Compound & System & Method & Remark & Result \\
\hline
gaseous CaH2 & name: calcium dihydride & ωB97M-V//ωB97X-D3(BJ) & - & energy change on relaxation and rearrangement of the cation after vertical ionization -2.23 eV; ΔE for anion relaxation from the neutral equilibrium structure -0.37 eV \\
gaseous Cu(NEt2) & name: (diethylamido)copper & ωB97M-V//ωB97X-D3(BJ) & - & E(cation//cation) − E(cation//neutral) -0.24 eV; ΔE for anion relaxation from the neutral equilibrium structure -0.06 eV \\
gaseous CHF2CN & name: difluoroacetonitrile & ωB97M-V//ωB97X-D3(BJ) & - & E(cation//cation) − E(cation//neutral) -0.42 eV \\
gaseous AsHMe & name: hydrido(methyl)arsenic & ωB97M-V//ωB97X-D3(BJ) & - & E(cation//cation) − E(cation//neutral) -0.06 eV; ΔE for anion relaxation from the neutral equilibrium structure -0.04 eV \\
gaseous Zr(SiH3)(OMe)3 & name: trimethoxo(silyl)zirconium & ωB97M-V//ωB97X-D3(BJ) & - & E(cation//cation) − E(cation//neutral) -0.72 eV \\
gaseous SiH(NsBu2) & name: (di-sec-butylamido)hydridosilicon & ωB97M-V//ωB97X-D3(BJ) & - & E(cation//cation) − E(cation//neutral) -0.48 eV \\
gaseous Ti(NMe2)3 & name: tris(dimethylamido)titanium & ωB97M-V//ωB97X-D3(BJ) & - & E(cation//cation) − E(cation//neutral) -0.33 eV \\
gaseous HfCp2Cl2 & name: dichlorobis(cyclopentadienyl)hafnium & ωB97M-V//ωB97X-D3(BJ) & - & E(cation//cation) − E(cation//neutral) -0.25 eV; ΔE for anion relaxation from the neutral equilibrium structure -0.37 eV \\
gaseous AlH(nPr) & name: hydrido(propyl)aluminium & ωB97M-V//ωB97X-D3(BJ) & - & E(cation//cation) − E(cation//neutral) -0.97 eV; ΔE for anion relaxation from the neutral equilibrium structure -0.36 eV \\
gaseous SiH2(iBu) & name: dihydrido(isobutyl)silicon & ωB97M-V//ωB97X-D3(BJ) & - & E(cation//cation) − E(cation//neutral) -1.15 eV; ΔE for anion relaxation from the neutral equilibrium structure -0.57 eV \\
gaseous O2 & name: oxygen & ωB97M-V//ωB97X-D3(BJ) & - & E(cation//cation) − E(cation//neutral) -0.47 eV \\
gaseous Te(CF3) & name: (trifluoromethyl)tellurium & ωB97M-V//ωB97X-D3(BJ) & - & E(cation//cation) − E(cation//neutral) -0.16 eV; ΔE for anion relaxation from the neutral equilibrium structure -0.11 eV \\
gaseous GaCl(OEt) & name: chloro(ethoxo)gallium & ωB97M-V//ωB97X-D3(BJ) & - & E(cation//cation) − E(cation//neutral) -1.19 eV; ΔE for anion relaxation from the neutral equilibrium structure -0.75 eV \\
gaseous SiH2(SMe) & name: dihydrido(methanethiolato)silicon & ωB97M-V//ωB97X-D3(BJ) & - & E(cation//cation) − E(cation//neutral) -0.91 eV; ΔE for anion relaxation from the neutral equilibrium structure -0.72 eV \\
gaseous TiCl3(NC4H8) & name: trichloro(pyrrolidino)titanium & ωB97M-V//ωB97X-D3(BJ) & the ion is at best metastable & E(cation//cation) − E(cation//neutral) -0.61 eV \\
gaseous TiMe2 & name: dimethyltitanium & ωB97M-V//ωB97X-D3(BJ) & - & E(cation//cation) − E(cation//neutral) -0.18 eV \\
gaseous GeF3Cl & name: chlorotrifluorogermane & ωB97M-V//ωB97X-D3(BJ) & - & E(cation//cation) − E(cation//neutral) -0.72 eV; ΔE for anion relaxation from the neutral equilibrium structure -1.46 eV \\
gaseous Al(OiPr)2 & name: diisopropoxoaluminium & ωB97M-V//ωB97X-D3(BJ) & - & energy change on relaxation and rearrangement of the cation after vertical ionization -1.35 eV; ΔE for anion relaxation from the neutral equilibrium structure -0.46 eV \\
gaseous IrO2I2 & name: diiododioxoiridium & ωB97M-V//ωB97X-D3(BJ) & - & energy change on relaxation and rearrangement of the cation after vertical ionization -0.69 eV; ΔE for anion relaxation from the neutral equilibrium structure -1.08 eV \\
gaseous GeMe3I & name: iodotrimethylgermane & ωB97M-V//ωB97X-D3(BJ) & - & E(cation//cation) − E(cation//neutral) -0.30 eV \\
gaseous CoOCl & name: chlorooxocobalt & ωB97M-V//ωB97X-D3(BJ) & a ground state's spin is unsure; spin-contaminated & E(cation//cation) − E(cation//neutral) -0.21 eV \\
gaseous Mo(MeCp)(CO)2(NO) & name: dicarbonyl(methylcyclopentadienyl)(nitrosyl)molybdenum & ωB97M-V//ωB97X-D3(BJ) & - & E(cation//cation) − E(cation//neutral) -0.35 eV; ΔE for anion relaxation from the neutral equilibrium structure -0.57 eV \\
gaseous MoBr3 & name: molybdenum tribromide & ωB97M-V//ωB97X-D3(BJ) & - & E(cation//cation) − E(cation//neutral) -0.19 eV; ΔE for anion relaxation from the neutral equilibrium structure -0.64 eV \\
gaseous Al(CF3) & name: (trifluoromethyl)aluminium & ωB97M-V//ωB97X-D3(BJ) & - & E(cation//cation) − E(cation//neutral) -0.39 eV; ΔE for anion relaxation from the neutral equilibrium structure -0.08 eV \\
gaseous MgCl(NHMe) & name: chloro(methylamido)magnesium & ωB97M-V//ωB97X-D3(BJ) & - & E(cation//cation) − E(cation//neutral) -0.27 eV; ΔE for anion relaxation from the neutral equilibrium structure -0.48 eV \\
gaseous CuCp(CO) & name: carbonyl(cyclopentadienyl)copper & ωB97M-V//ωB97X-D3(BJ) & - & E(cation//cation) − E(cation//neutral) -0.16 eV \\
gaseous C2H2 & name: acetylene & ωB97M-V//ωB97X-D3(BJ) & - & E(cation//cation) − E(cation//neutral) -0.11 eV \\
gaseous Si(nPr)(OMe) & name: methoxo(propyl)silicon & ωB97M-V//ωB97X-D3(BJ) & - & E(cation//cation) − E(cation//neutral) -0.46 eV \\
gaseous SeCl2 & name: selenium dichloride & ωB97M-V//ωB97X-D3(BJ) & - & E(cation//cation) − E(cation//neutral) -0.12 eV; ΔE for anion relaxation from the neutral equilibrium structure -1.69 eV \\
gaseous SnCl2I & name: dichloroiodotin & ωB97M-V//ωB97X-D3(BJ) & - & E(cation//cation) − E(cation//neutral) -0.87 eV; ΔE for anion relaxation from the neutral equilibrium structure -0.75 eV \\
gaseous YH(OMe)2 & name: hydridodimethoxoyttrium & ωB97M-V//ωB97X-D3(BJ) & - & energy change on relaxation and rearrangement of the cation after vertical ionization -1.87 eV; ΔE for anion relaxation from the neutral equilibrium structure -0.22 eV \\
gaseous Ir(MeCp)(cod) & name: (1,5-cyclooctadiene)(methylcyclopentadienyl)iridium & ωB97M-V//ωB97X-D3(BJ) & - & E(cation//cation) − E(cation//neutral) -0.57 eV \\